| Compound | Space group | System | Functional | Migration barrier for interstitial H in all three directions, by a learned potential [eV] |
|---|---|---|---|---|
| scheelite SrWO4 | I41/a | ion: H, by: interstitial, directions: 3 | a learned potential (on structures that it relaxed and DFT didn't) | 0.58 |
| monoclinic BaHfGe2O7 | No. 14 | ion: H, by: interstitial, directions: 3 | a learned potential (on structures that it relaxed and DFT didn't) | 1.020 |
| cubic perovskite strontium manganite | - | ion: H, by: interstitial, directions: 3 | a learned potential (on structures that it relaxed and DFT didn't) | 0.39 |
| calcite-type gallium borate | - | ion: H, by: interstitial, directions: 3 | a learned potential (on structures that it relaxed and DFT didn't) | 1.030 |
| rhombohedral BaCaTi2O6 | No. 146 | ion: H, by: interstitial, directions: 3 | a learned potential (on structures that it relaxed and DFT didn't) | 0.41 |
| cubic K2InIO6 | No. 225 | ion: H, by: interstitial, directions: 3 | a learned potential (on structures that it relaxed and DFT didn't) | 0.63 |
| cubic molybdenum trioxide | No. 217 | ion: H, by: interstitial, directions: 3 | a learned potential (on structures that it relaxed and DFT didn't) | 0.94 |